compound; case; method; remark; log10 of the net rate per site in s⁻¹ at 150 °C, ignoring competing reactions; log10 of the net rate per site in s⁻¹ at 250 °C, ignoring competing reactions; log10 of the net rate per site in s⁻¹ at 350 °C, ignoring competing reactions
amorphous HfO2 with 6.7 OH/nm²; "reaction O-H* + GaMe3 → O-GaMe2* + CH4 (GaMe3 = trimethylgallium) at a full inhibitor layer of aniline (bound by aniline + OH* → C6H6N* + H2O; 4.2 per nm²), 1.19 nm² cell, gas at 10 Pa"; transition-state theory on ωB97M-V//r2SCAN+rVV10; "not checked against measurements; one patch of a glass that a learned potential made; with estimated vibrations"; -12.5; -10.9; -9.7